According to r2SCAN on r2SCAN+rVV10 geometries, an isolated TiO2(101) slab of 6 cation layers cleaved from bulk anatase (I41/amd) (2×1 cell, bare, 1 Y_Ti + 1 H_i per 39 Å² cell, dopants in the second cation layer) (remark: the same calculation in r2SCAN+rVV10 missed its lab check) has a segregation energy relative to the middle of the film (negative = favorable) of -0.094 eV per Y.